Calculated properties

AlN (aluminum nitride) (P-6m2, #187), WC-type before relaxation
functional: rVV10
energy relative to the P-6m2 structure: 445.6 meV/atom

GaSe (P63/mmc)
functional: DFT (LDA)
remark: doubtful: it includes the strain energy of another functional's geometry
energy relative to the P-6m2 structure: 228.1 meV/atom

TiCo (R-3m, #166)
functional: MACE-MPA-0 (machine-learned potential)
energy relative to the P-6m2 structure: -16.46 meV/atom

BN (boron nitride) (P-6m2, #187), WC-type before relaxation
functional: LDA (VWN)
remark: doubtful: it includes the strain energy of another functional's geometry
energy relative to the P-6m2 structure: 2484 meV/atom

TiTa (R-3m)
functional: PET-MAD-S 1.6 (machine-learned potential)
energy relative to the P-6m2 structure: -10.16 meV/atom

BeAl (Pm-3m, #221)
functional: DFT (r2SCAN)
remark: doubtful: it includes the strain energy of another functional's geometry
energy relative to the P-6m2 structure: -62.60 meV/atom

Mg₂Zn (P-62m, #189)
functional: MACE-MPA-0 (machine-learned potential)
energy relative to the P-6m2 structure: -7.39 meV/atom

InAlN₂ (Pna2₁, #33)
functional: optB88-vdW
remark: doubtful: it includes the strain energy of another functional's geometry
energy relative to the P-6m2 structure: -397.6 meV/atom

NaCl-type gallium telluride
functional: DFT (LDA)
remark: doubtful: it includes the strain energy of another functional's geometry
energy relative to the P-6m2 structure: 71.49 meV/atom

NiAs-type niobium monosulfide
functional: PET-OMat-S (machine-learned potential)
energy relative to the P-6m2 structure: 334.4 meV/atom

CsCl-type TiCu
functional: MACE-MPA-0 (machine-learned potential)
energy relative to the P-6m2 structure: -155.7 meV/atom

L11 NiCu
functional: SevenNet-l3i5 (machine-learned potential)
energy relative to the P-6m2 structure: -4.99 meV/atom

ZrTiGe2 (P-6m2), started as P3m1
functional: PET-OMAD-S (machine-learned potential)
energy relative to the P-6m2 structure: 0.00 meV/atom

InGaN2 (I-42d)
functional: PBEsol+D3(BJ)
remark: doubtful: it includes the strain energy of another functional's geometry
energy relative to the P-6m2 structure: -245.0 meV/atom

MgZnO₂ (P3m1, #156)
functional: MACE-MPA-0+D3(BJ) (machine-learned potential)
energy relative to the P-6m2 structure: -11.93 meV/atom

gamma-TiAl (P4/mmm)
functional: WC
remark: doubtful: it includes the strain energy of another functional's geometry
energy relative to the P-6m2 structure: -160.0 meV/atom